Crystal; System; Method; Remark; Lower bound on log10 of the oxidized Ru:SiO₂ uptake-rate ratio at 150 °C; Upper bound on log10(r_ox-Ru/r_SiO₂) at 150 °C
ruthenium native-oxide model, a disordered RuO₂ layer on Ru(0001) with an OH density of 3.8 per nm², against amorphous SiO₂ with an OH density of 4.1 per nm²; initial uptake of dichlorobis(cyclopentadienyl)hafnium with no inhibitor, 10 Pa precursor partial pressure; transition-state theory on r2SCAN+rVV10 (no better than guessing on published processes); "this method missed its lab check on sticking probabilities; first steps on ideal surfaces, not a film's selectivity; one patch of a glass that a learned potential made; the limits are for a further step that takes 1 s or no time; the reference surface relaxed to a lower form; the slab has a lower form; this approach missed its lab check on selectivity; uptake on SiO2 may be too low"; 0.0; 2.0